DFT results

compound; space group; system; method; remark; result
CuAl₃P₂Se₂; P-4m2; S(P), 1 in 8; r2SCAN+D3(BJ); -; substitution energy 0.51 eV
PtNi3Si4; P21/m; (010) surface, 8.5 Å film; PBEsol; -; density of states within about 0.2 eV of the Fermi energy 0.322 states/eV per atom
Ag₃Al₂GaS₆; P31m; -; HSE06; -; incompressibility 79 GPa
In2TeSe; P3m1; neutral Se vacancy (site 1 of 2), 32-atom cell, from the pure elements; rev-vdW-DF2; -; E_form 2.44 eV
CoCuAl₆; Pmmm; neutral V(Co), 32-atom cell, from the pure elements; TM; doubtful: it includes the strain energy of another functional's geometry; E_form 1.63 eV
Mn₃Cu₄Ge₂; P-62m; As(Ge), 1 in 6; BEEF-vdW; doubtful; net spin magnetization integrated over the cell 28.71 μB
CrMnSb2O8; Cmmm; (100) surface, 9.6 Å film; PET-OMat-S (machine-learned potential); not the ground state; E_surf 1.50 J m⁻²
TeSO4; Ima2; (100) surface, 9.9 Å film; HSE06; -; computed Eg (direct) 3.149 eV